Q: What does r2SCAN+rVV10 give for Ta₁₉.₆Bi₉.₃Al₃.₂O₆₇.₈ glass (remark: a learned potential made the glass)?
A: The harmonic cV at 500 K is 0.331 J/g·K and the harmonic cV at 600 K is 0.343 J/g·K.

Task: estimate the r2SCAN+rVV10 result for Si₂₆.₅Ca₇.₇B₆.₅O₃₆.₇N₂₂.₅ glass (remark: a learned potential made the glass).
Answer: harmonic cV at 500 K 0.964 J/g·K and harmonic cV at 600 K 1.03 J/g·K

Task: estimate the r2SCAN meta-GGA result for iron-cobalt-boron glass (75 at.% Fe, 15 at.% Co and 10 at.% B) (remark: a learned potential made the glass; some cells are partly ordered).
Answer: harmonic cV at 100 K 0.237 J/g·K, harmonic cV at 150 K 0.330 J/g·K, harmonic cV at 200 K 0.382 J/g·K, harmonic cV at 250 K 0.412 J/g·K, harmonic cV at 300 K 0.431 J/g·K and harmonic cV at 400 K 0.452 J/g·K

Q: What does r2SCAN+rVV10 give for amorphous Si67La20Zr13 oxynitride with 35% N (remark: a learned potential made the glass)?
A: The harmonic cV at 100 K is 0.189 J/g·K, the harmonic cV at 150 K is 0.291 J/g·K, the harmonic cV at 200 K is 0.377 J/g·K, the harmonic cV at 250 K is 0.447 J/g·K, the harmonic cV at 300 K is 0.504 J/g·K and the harmonic cV at 400 K is 0.588 J/g·K.

Q: What does r2SCAN meta-GGA give for tungsten-aluminum-iridium-nitrogen glass (41 at.% W, 13 at.% Al, 13 at.% Ir and 33 at.% N) (remark: a learned potential made the glass)?
A: The harmonic cV at 100 K is 0.103 J/g·K, the harmonic cV at 150 K is 0.136 J/g·K, the harmonic cV at 200 K is 0.159 J/g·K, the harmonic cV at 250 K is 0.176 J/g·K, the harmonic cV at 300 K is 0.188 J/g·K and the harmonic cV at 400 K is 0.203 J/g·K.

Task: estimate the r2SCAN+rVV10 result for Al₂₃.₆B₂₁.₈O₂₇.₉N₂₆.₈ glass (remark: a learned potential made the glass).
Answer: harmonic cV at 500 K 1.11 J/g·K and harmonic cV at 600 K 1.20 J/g·K

Task: estimate the r2SCAN+rVV10 result for gallium-germanium-selenium glass (8 at.% Ga, 11 at.% Ge and 81 at.% Se) (remark: a learned potential made the glass).
Answer: harmonic cV at 100 K 0.224 J/g·K, harmonic cV at 150 K 0.266 J/g·K, harmonic cV at 200 K 0.287 J/g·K, harmonic cV at 250 K 0.299 J/g·K, harmonic cV at 300 K 0.305 J/g·K and harmonic cV at 400 K 0.312 J/g·K

Task: estimate the r2SCAN+rVV10 result for Si₂₀Sr₁₁.₈Zr₇.₄O₄₉.₃N₁₁.₆ glass (remark: a learned potential made the glass).
Answer: harmonic cV at 500 K 0.650 J/g·K and harmonic cV at 600 K 0.682 J/g·K

Task: estimate the r2SCAN meta-GGA result for iron-cobalt-boron glass (53 at.% Fe, 14 at.% Co and 33 at.% B) (remark: a learned potential made the glass).
Answer: harmonic cV at 500 K 0.554 J/g·K and harmonic cV at 600 K 0.567 J/g·K

Task: estimate the r2SCAN+rVV10 result for Sn₁₉.₅Ga₁₀.₁W₄O₆₆.₃ glass (remark: a learned potential made the glass).
Answer: harmonic cV at 500 K 0.456 J/g·K and harmonic cV at 600 K 0.473 J/g·K

Q: What does r2SCAN+rVV10 give for SiN₁.₂₂₂ glass (2.714 g/cc) (remark: a learned potential made the glass)?
A: The harmonic cV at 500 K is 0.969 J/g·K and the harmonic cV at 600 K is 1.03 J/g·K.

Task: estimate the r2SCAN+rVV10 result for germanium-silicon-sulfur glass (22 at.% Ge, 44 at.% Si and 34 at.% S) (remark: a learned potential made the glass).
Answer: harmonic cV at 500 K 0.597 J/g·K and harmonic cV at 600 K 0.608 J/g·K

Task: estimate the r2SCAN+rVV10 result for Ti₁₇.₃Ta₉.₈Al₅.₅O₆₇.₄ glass (remark: a learned potential made the glass).
Answer: harmonic cV at 500 K 0.566 J/g·K and harmonic cV at 600 K 0.589 J/g·K

Q: What does r2SCAN+rVV10 give for an amorphous solid of 50.0% SiO2, 50.0% Na2O by moles (remark: a learned potential made the glass; the cells have voids)?
A: The harmonic cV at 500 K is 1.06 J/g·K and the harmonic cV at 600 K is 1.10 J/g·K.

Q: What does r2SCAN+rVV10 give for Hf₂₁.₄La₁₈.₃O₄₀.₄N₁₉.₉ glass (remark: a learned potential made the glass)?
A: The harmonic cV at 500 K is 0.313 J/g·K and the harmonic cV at 600 K is 0.321 J/g·K.

Q: What does r2SCAN+rVV10 give for Al₂₄.₈Ca₆.₉B₅.₇Si₃.₃O₅₉.₃ glass (remark: a learned potential made the glass)?
A: The harmonic cV at 500 K is 0.996 J/g·K and the harmonic cV at 600 K is 1.05 J/g·K.

Q: What does r2SCAN+rVV10 give for Al₂₁.₉Hf₁₁.₃Ta₃.₃O₆₃.₆ glass (remark: a learned potential made the glass)?
A: The harmonic cV at 500 K is 0.507 J/g·K and the harmonic cV at 600 K is 0.529 J/g·K.

Q: What does r2SCAN+rVV10 give for In₂₉.₄Sn₈.₈O₆₁.₈ glass (remark: a learned potential made the glass)?
A: The harmonic cV at 100 K is 0.163 J/g·K, the harmonic cV at 150 K is 0.236 J/g·K, the harmonic cV at 200 K is 0.292 J/g·K, the harmonic cV at 250 K is 0.333 J/g·K, the harmonic cV at 300 K is 0.362 J/g·K and the harmonic cV at 400 K is 0.398 J/g·K.

Task: estimate the r2SCAN meta-GGA result for amorphous Co40Fe40B20 (remark: a learned potential made the glass).
Answer: harmonic cV at 100 K 0.231 J/g·K, harmonic cV at 150 K 0.328 J/g·K, harmonic cV at 200 K 0.386 J/g·K, harmonic cV at 250 K 0.423 J/g·K, harmonic cV at 300 K 0.447 J/g·K and harmonic cV at 400 K 0.475 J/g·K

Task: estimate the r2SCAN+rVV10 result for Si₃₇.₁Al₂.₈O₂₃.₄N₃₆.₇ glass (remark: a learned potential made the glass).
Answer: harmonic cV at 500 K 0.963 J/g·K and harmonic cV at 600 K 1.03 J/g·K

Q: What does r2SCAN meta-GGA give for cobalt-iron-phosphorus glass (59 at.% Co, 30 at.% Fe and 11 at.% P) (remark: a learned potential made the glass; some cells are partly ordered)?
A: The harmonic cV at 100 K is 0.240 J/g·K, the harmonic cV at 150 K is 0.327 J/g·K, the harmonic cV at 200 K is 0.373 J/g·K, the harmonic cV at 250 K is 0.399 J/g·K, the harmonic cV at 300 K is 0.414 J/g·K and the harmonic cV at 400 K is 0.431 J/g·K.

Q: What does r2SCAN+rVV10 give for La₁₄.₆Si₁₃.₄Al₉.₃O₆₂.₇ glass (remark: a learned potential made the glass)?
A: The harmonic cV at 100 K is 0.201 J/g·K, the harmonic cV at 150 K is 0.294 J/g·K, the harmonic cV at 200 K is 0.368 J/g·K, the harmonic cV at 250 K is 0.426 J/g·K, the harmonic cV at 300 K is 0.472 J/g·K and the harmonic cV at 400 K is 0.538 J/g·K.

Q: What does r2SCAN+rVV10 give for SiC:H glass (31 at.% Si, 43 at.% C and 26 at.% H, 2.373 g/cc) (remark: a learned potential made the glass)?
A: The harmonic cV at 500 K is 1.20 J/g·K and the harmonic cV at 600 K is 1.31 J/g·K.

Q: What does r2SCAN+rVV10 give for SiC₂.₃₃₃ glass (2.154 g/cc) (remark: a learned potential made the glass)?
A: The harmonic cV at 100 K is 0.207 J/g·K, the harmonic cV at 150 K is 0.373 J/g·K, the harmonic cV at 200 K is 0.525 J/g·K, the harmonic cV at 250 K is 0.658 J/g·K, the harmonic cV at 300 K is 0.772 J/g·K and the harmonic cV at 400 K is 0.950 J/g·K.